DFT results

Q: What does r²SCAN+rVV10//rev-vdW-DF2 give for the dissociation of adsorbed SiH4 to adsorbed SiH3 and H on Rh(111) with 1.9 preadsorbed acetylacetonate ligands per nm² (1.57 nm² cell, acac: acetylacetonate) (remark: the same calculation in rev-vdW-DF2 missed its lab check on clean surfaces' barriers; any barrier to entering the layer is left out; the saddle is mainly another motion than the bond's breaking; the slab's lower magnetic state isn't used; the top lies below the separated reactants or products)?
A: The energy of the activated complex relative to the reactant in the gas phase is -0.51 eV.

Q: What does rev-vdW-DF2 give for Si2H6* → 2 SiH3* on O-precovered Mo(110) (10.7 O/nm²) (1.12 nm² cell) (remark: this method missed its lab check on clean surfaces' barriers; the layer has a lower arrangement that the search missed; the layer rearranges into a higher form than its reference, and a lower one may exist)?
A: The energy of the activated complex relative to the reactant in the gas phase is -0.52 eV.

Task: estimate the rev-vdW-DF2 result for the reaction Ru(acac)3* → Ru(CH3C(O)CHC(CH2)O)(acac)2* + H* on Ru(0001) precovered with 5.7 NH per nm² (1.59 nm² cell, acac: acetylacetonate) (remark: this method missed its lab check on clean surfaces' barriers).
Answer: energy of the activated complex relative to the reactant in the gas phase -1.96 eV and change in transition-state energy from the clean surface, with both energies relative to the gas 1.10 eV

Q: What does rev-vdW-DF2 give for the reaction Ir(EtCp)(chd)* → Ir(chd)* + (EtCp)* on Ir(111) precovered with 1.2 (EtCp) per nm² (1.61 nm² cell, chd: 1,3-cyclohexadiene) (remark: this method missed its lab check on clean surfaces' barriers; any barrier to entering the layer is left out; DFT didn't follow the whole path; the saddle is mainly another motion than the bond's breaking)?
A: The energy of the activated complex relative to the reactant in the gas phase is -0.30 eV.